First-principles data

Formula	Symmetry	System	Functional	Result
MoO2	Fm-3m	F substituting for O, 1 in 32	vdW-DF2	net spin moment of the cell 31 μB; largest spin moment on one atom 1.639 μB
Zr3Cr8Al	No. 156	neutral V_Zr (next to 12 Cr and 4 Zr), 36-site supercell, all Δμ = 0 relative to the elemental phases	r2SCAN+rVV10	formation energy 4.90 eV